First-principles data

crystal, symmetry, theory, result, expt.
Li2OsO4, P-421m, DFT (r2SCAN), ρ 6.89 g/cm³; decomposition energy ΔEd (compound minus competing phases) 25 meV per atom; E_coh 4.85 eV atom⁻¹; DOS at the Fermi level 0.19 per eV per atom, -
FeAuSeI, "I2₁2₁2₁, orthorhombic", DFT (PBE), net magnetic moment μ 0.00 μ_B/atom, -
Co₂WAl, "Fm-3m, cubic", DFT (r2SCAN), ρ 10.83 g/cm³; decomposition energy ΔEd (compound minus competing phases) 74 meV per atom; E_coh 5.45 eV atom⁻¹; DOS at the Fermi level 0.44 per eV per atom, -
GdRuB₂, "Pnma, orthorhombic", DFT (r2SCAN), cell volume per atom 12.6 Å³/atom, -
Rb₃Bi₂Br₉, "R3, rhombohedral", DFT (r2SCAN), formation energy -1.34 eV atom⁻¹, -
double perovskite Ca₂FeSbO₆, -, DFT (r2SCAN), net magnetic moment μ 0.00 μ_B/atom, -
GaAl2TeBr5, Pm, HSEsol, calculated Eg^dir 4.10 eV; calculated band gap including spin-orbit coupling 4.01 eV; ρ 3.50 g/cm³; decomposition energy ΔEd (compound minus competing phases) 71 meV per atom, -
ScAgSi, "P-62m, hexagonal", DFT (r2SCAN), cell volume per atom 17.6 Å³/atom, -
CaSn2, P-3m1, DFT (r2SCAN), formation energy -0.49 eV atom⁻¹, -
SmPdSb, "P6₃mc, hexagonal", DFT (PBE), cell volume per atom 23.6 Å³/atom, -
Al2SiO2N2, Pm, DFT (r2SCAN), ρ 3.01 g/cm³; E_coh 6.09 eV atom⁻¹, Al2SiO2N2 (phase not stated): density = 3.1 g/cm³
IrCuB, "Fddd, orthorhombic", DFT (PBE), bulk modulus B0 193 GPa, -